H_O (one H on an O site) in amorphous Al-Sn-Zn oxide with Al:Sn:Zn = 1:2:4, mean over sites; DFT (r2SCAN) (remark: a learned potential made the glass; not checked against measurements; leaves out levels buried in the valence band, so may be too shallow; some of its traps are shallow in r2SCAN, and may ionise in a larger cell); E_d − E_C (filled KS defect level), q = -1 -0.37 eV
O vacancy in amorphous In–Ta–O with a cation ratio In:Ta of 5:1, mean over sites; DD-PBE0 (remark: a learned potential made the glass; leaves out levels buried in the valence band, so may be too shallow; some of its traps are shallow in r2SCAN, and may ionise in a larger cell); E_d − E_C (filled KS defect level), q = 0 -1.87 eV